Computed values

| Compound | Symmetry | System | Functional | Remark | Result |
|---|---|---|---|---|---|
| wurtzite aluminium nitride | P6₃mc, no. 186 | Li–B complex (Li_Al–B_Al), charge -1, spin 1/2, about C1 symmetry | PBEsol on HSE06 geometries | - | total aluminum spin population 0.02 electrons; total boron spin population -0.01 electrons; total lithium spin population 0.02 electrons; total nitrogen spin population 0.96 electrons |
| theta-aluminum(III) oxide | C2/m, no. 12 | vacancy–N complex (V_O–N_O), charge 0, spin 1/2, on the O site with 3 Al at a mean 1.83 Å and the O site with 4 Al at a mean 1.93 Å, about Cs symmetry | HSE06 | this charge is never the stable one | total aluminum spin population 0.69 electrons; total nitrogen spin population 0.04 electrons; total oxygen spin population 0.27 electrons |